Calculated properties

* Ba₂GaBi₅ in I4mm, point defect Sn_Bi (12-fold site), 1 out of 20: DFT (LDA) (remark: doubtful) D(E) averaged from about 0.4 eV below to about 0.4 eV above E_F 0.460 states/eV per atom